Nitrogen on the oxygen site (5-fold site) in NaLiCO₃ [#189] (sublattice concentration 1/18) was studied in DFT-r2SCAN, where its ΔE_sub equals 4.37 eV.
In2Al3As4Bi [I-4m2] was studied in PET-OMat-S (machine-learned potential), where its mean atomic volume equals 27.7 Å^3/atom.
Within DFT-r2SCAN, the (100) surface plane of intermetallic V₄Fe₄Ir₅ [#87] (9.4 Å thin film) (remark: doubtful) is found to have a magnetic moment per atom of 0.76 μ_B/atom.
Co4Ni2Al9 [R3] was studied in DFT-r2SCAN, where its mean atomic volume equals 13.4 Å^3/atom.
Within HSE06+D3(BJ), a 2D slab of ordered SnS₀.₂₅Se₁.₇₅ [#8] (1L) (remark: doubtful: it includes the strain energy of another functional's geometry) is found to have a ΔHf of -0.33 eV/atom.
Within DFT-HSE06, a neutral La vacancy (site 1 of 3) in La5Si2Sb [Fmmm] (32-atom cell, from the pure elements) (remark: doubtful: it includes the strain energy of another functional's geometry) is found to have a formation energy of 0.39 eV.
Cu₄CdHgSn₂Te₈ [#38] was studied in DFT-r2SCAN, where its calculated band gap Eg equals 0.00 eV.
Neutral copper on the phosphorus site in strontium copper phosphide (SrCuP) [#187] (supercell of 24 atoms) was studied in DFT-r2SCAN, where its average outward displacement of the defect's nearest neighbors equals 0.138 Å and its maximum host-atom displacement equals 0.138 Å.